{"compound": "cobalt disilicide", "space_group": "#225", "system": "vacancy-assisted W migration, on the Co sublattice, in a pair with one Co vacancy", "method": "PBEsol on r2SCAN geometries", "remark": "not checked against measurements; an upper bound; a lower path may be missing; activation energies built on it missed their lab check", "Em (3D) [eV]": 2.44, "highest saddle-point energy for solute jumps, relative to the most stable solute–vacancy pair [eV]": 1.37}
{"compound": "diffusion of the Si self-interstitial along the (131) twin boundary in C54 TiSi2", "system": "taking a as the shortest and c as the longest cell axis", "method": "PBEsol", "remark": "not checked against measurements", "migration barrier Em, [10-1] direction [eV]": 0.51, "in-plane diffusion barrier ⊥ [10-1] [eV]": 0.51, "lowest-direction migration energy relative to bulk [eV]": 0.41, "migration barrier in the easiest direction minus the bulk's, plus the segregation energy [eV]": 0.17}
{"compound": "diffusion of the Si self-interstitial along the (101) twin boundary in MnP-type NiSi", "method": "RPBE", "remark": "not checked against measurements", "migration barrier Em, [-101] direction [eV]": 0.19}
{"compound": "NiAl", "space_group": "Pm-3m", "system": "Li migration by the vacancy mechanism, on Al's site, paired with a vacancy of Al", "method": "PBEsol on r2SCAN geometries", "remark": "not checked against measurements; an upper bound; activation energies built on it missed their lab check", "Em (3D) [eV]": 2.11, "highest saddle-point energy for solute jumps, relative to the most stable solute–vacancy pair [eV]": 1.69}